DFT results

crystal  symmetry  system  method  result
Zr4GaGe7  C2  Zn substituting for Ga, 1 in 4  DFT-LDA  density of electronic states g(E) within roughly 0.4 eV on either side of the Fermi level 0.252 states/eV per atom
rhombohedral Na3InCl6  R3  lead-for-sodium substitution (site 3 of 3), 1-in-9 replacement  N12  net spin magnetization integrated over the cell 1 μB; maximum atom-resolved spin moment 0.344 μB
monoclinic Sr6GeN2  C2/m  -  DFT (PBEsol)  density of electronic states g(E) within roughly 0.2 eV on either side of the Fermi level 0.566 states/eV per atom; Hill shear modulus 17.77 GPa; Hill Young's modulus EH 44.89 GPa; Voigt-Reuss-Hill Poisson ratio ν_VRH 0.263; isotropic aggregate VP 3.825 km/s; polycrystalline shear wave velocity 2.169 km/s
orthorhombic GaAlSb2  C222  -  HSE06 hybrid DFT  ΔHf 0.0 eV atom⁻¹
hexagonal RbMnI3  P63/mmc  cobalt-for-manganese substitution, 1-in-6 replacement  PBE0  calculated HOMO-LUMO energy gap ΔEHL 3.618 eV; net spin magnetization integrated over the cell 2 μB; maximum atom-resolved spin moment 4.528 μB
Cd4Se3S  P-43m  -  HSE06@PBE  calculated band gap 1.5 eV
Sr2Ag4TeS3  Amm2  -  DD-r2SCANH  calculated band gap 1.5 eV
Sc2RuZn4  P4/nmm  -  BEEF-vdW  density of electronic states g(E) within roughly 0.4 eV on either side of the Fermi level 0.312 states/eV per atom